DFT results

Cu(111) (clean surface), I atom (bonded to 3 Cu of the surface) of adsorbed atomic I, at a coverage of 1.14/nm² by RPBE ΔSCF on r2SCAN+rVV10 geometries (remark: its lab check passed, but had no case like this) -> core-level I 3d5/2 binding energy (from the Fermi level, calibrated to one measured line) 619.48 eV
wurtzite AlN (space group P63mc), C on N's site next to a vacancy of N, charge -1, spin 1/2, about Cs symmetry, nucleus: N with 4 Al at 1.87 to 1.90 Å, 1.9 Å from the atom with the most spin, mean of 2 alike by r2SCAN on HSE06 geometries -> quadrupole coupling eQVzz/h of ¹⁴N -0.13 MHz, net spin on the atom (in its Voronoi cell) 0.035 electrons